Simulation summary

According to r2SCAN meta-GGA, CoNiGa2 (Cmcm) has an ε2^inter(0.5 eV) of 13, an ε2^inter(0.75 eV) of 13, an ε2^inter(1 eV) of 14, an ε2^inter(1.25 eV) of 14, an ε2^inter(1.5 eV) of 12 and an ε2^inter(2 eV) of 10.
At the r2SCAN meta-GGA level, Hf6Al2N (Fm-3m) shows a Vzz at the Hf nucleus of -33.1 ×10²¹ V/m², an asymmetry parameter η of the Hf EFG tensor of 0.00, a Hf quadrupolar coupling magnitude of 2699 MHz, a maximum hafnium nuclear quadrupole resonance (NQR) frequency of 578 MHz, a Vzz at the Al nucleus of 0.00 ×10²¹ V/m² and a Vzz at the N nucleus of 0.00 ×10²¹ V/m².
At the r2SCAN meta-GGA level, SrCaAg2As2 (P-3m1) shows a bulk/shear modulus ratio of 1.71, a longitudinal wave speed cL of 4.23 km s⁻¹, a shear-wave speed cs of 2.42 km s⁻¹, an average sound velocity of 2.69 km s⁻¹, a characteristic Debye temperature Θ of 279 K and a minimum lattice contribution to the thermal conductivity of 0.61 W/mK.
According to r2SCAN meta-GGA, Pd5Ag3 (Fmmm) has a distance between nearest palladium atoms of 2.76 angstrom and a nearest-neighbour Pd–Ag distance of 2.77 angstrom.
At the r²SCAN+rVV10 level, Na3Bi3US8 (R-3m) shows a ΔEf of -1.05 eV atom⁻¹.
According to r²SCAN+rVV10, Sn(SCN)F (Pnma) has a Vzz at the Sn nucleus of -20.0 ×10²¹ V/m², an asymmetry parameter η of the Sn EFG tensor of 0.25, a Vzz at the C nucleus of -3.35 ×10²¹ V/m², an asymmetry parameter η of the C EFG tensor of 0.04, a Vzz at the N nucleus of -1.72 ×10²¹ V/m² and an asymmetry parameter η of the N EFG tensor of 0.19.
At the r²SCAN+rVV10 level, AgAl2Te3I (Cm) shows a ΔE_hull of 22 meV atom⁻¹, an E_coh per atom of 3.29 eV atom⁻¹, a crystal density of 4.86 g cm⁻³ and a formation enthalpy with spin-orbit coupling of -0.471 eV atom⁻¹.
According to r2SCAN meta-GGA, Ta2O3(SO3)2 (P21/c) has a ∂Eg/∂p of 63.9 meV/GPa, a calculated dE_g/d ln V of -4.66 eV, a calculated aV (lowest direct gap) of -5.19 eV and a bulk modulus of 72.9 GPa.
At the r2SCAN meta-GGA level, PaIrS4 (Cccm) shows an electron m* (∥ b) of 0.92 mₑ, an effective electron mass in the a direction of 1.4 mₑ and an effective mass of electrons along the crystallographic c axis of 2.1 mₑ.
According to r2SCAN meta-GGA, LaNdCu2O2Te2 (P4mm) has a Cu quadrupolar coupling magnitude of 3.09 MHz, a maximum copper nuclear quadrupole resonance (NQR) frequency of 1.54 MHz, a Vzz at the O nucleus of -0.83 ×10²¹ V/m², an asymmetry parameter η of the O EFG tensor of 0.23, an O quadrupolar coupling magnitude of 0.514 MHz and a maximum oxygen nuclear quadrupole resonance (NQR) frequency of 0.153 MHz.
At the r2SCAN meta-GGA level, YNi2Sn3 (I4/mmm) shows a Re(ε) at 633 nm of 1.8 and an ε2 at 633 nm of 19.
According to r2SCAN meta-GGA, CaRhPt2B (P4/mmm) has a reflectivity (450 nm) of 60 %, a reflectivity (550 nm) of 61 %, a reflectivity (633 nm) of 59 % and a reflectivity (650 nm) of 59 %.
According to r2SCAN meta-GGA, Rb5IO6 (C2/m) has a me* of 0.48 mₑ.
According to r²SCAN + spin-orbit coupling, CaAg2V4O12 (P4/nbm) has a r²SCAN energy gap with spin-orbit interaction of 1.97 eV.
At the r2SCAN meta-GGA level, Hf3Zr3NbN8 (R-3m) shows a worst-axis ρ0λ of 14.5 ×10⁻¹⁶ Ω m².
At the r²SCAN+rVV10 level, C12H12CdN10O2 (P21/c) shows a nearest-neighbour O–H distance of 0.99 angstrom, a nearest-neighbour C–H distance of 1.08 angstrom, a distance between nearest nitrogen atoms of 1.31 angstrom, a nearest-neighbour C–N distance of 1.34 angstrom, a distance between nearest carbon atoms of 1.38 angstrom and a nearest-neighbour Cd–O distance of 2.32 angstrom.